{"compound": "bare amorphous Al2O3 substrate", "system": "surface Al atom (bonded to 3 O, and to Cl of the adsorbate; 0.2 Å below the adsorbate-free surface's top heavy atom) beside intact adsorbed HfCl4, coverage 0.90 × 10¹⁴ cm⁻²", "method": "r2SCAN on r2SCAN+rVV10 geometries", "remark": "one small patch, and a learned potential made the glass; at best metastable, as a reacted form is lower", "initial-state Bader charge of Al (no core hole) [e]": 2.46, "Bader charge of Al with the core hole (hole charge included) [e]": 2.87}